Simulation summary

- orthorhombic TaCu2KSe4 (space group Ama2): r2SCAN+rVV10 bulk modulus 27 GPa
- tetragonal Cr5WV4 (space group P4/mmm): r²SCAN bulk modulus 162 GPa
- monoclinic Au2CoLa4 (space group C2/m): r²SCAN bulk modulus 46 GPa
- Y2CoIr4Si3 (space group P-4m2): r²SCAN bulk modulus 191 GPa
- tetragonal Pd4Cr (space group I4/m): r²SCAN bulk modulus 171 GPa
- hexagonal Bi2RhY6 (space group P-62m): r2SCAN+rVV10 bulk modulus 65 GPa
- Heusler GaHfNi2: r²SCAN bulk modulus 176 GPa
- tetragonal Co6BaAs4 (space group I4/mmm): r²SCAN bulk modulus 121 GPa